rev-vdW-DF2//r2SCAN+rVV10 gives the reaction O-MoCl4* + NH3 → O-MoCl3(NH2)* + HCl (co-reactant's ligand exchange; following O-H* + MoCl5 → O-MoCl4* + HCl; the grafted Mo is bonded to one O of the surface) on alpha-cristobalite SiO2 (101) surface, single silanol coverage 4.9 /nm² (surface supercell of 1.63 nm²) (remark: r2SCAN+rVV10 missed its lab check on barriers) an activation energy from the adsorbed state of 1.45 eV, a TS energy vs. separated reactants of 0.07 eV, a backward barrier from the adsorbed products of 0.18 eV and a ΔE‡_overall, largest rise from any state to a subsequent one, desorption step included of 1.76 eV. r2SCAN+rVV10 predicts that the reaction Ge2H6(g) → GeH3* + GeH3* (dissociative adsorption) at two neighbouring rebonded atoms at a step's foot (bare Si and bare Si) on otherwise H-covered Si(001)-(2×1) with SB steps (rebonded) (surface supercell of 4.73 nm²) (remark: this method missed its lab check on barriers) has an activation energy from the adsorbed state of 0.41 eV, a TS energy vs. separated reactants of -0.01 eV and an overall energy barrier (largest rise from any state to a later one) of 0.41 eV.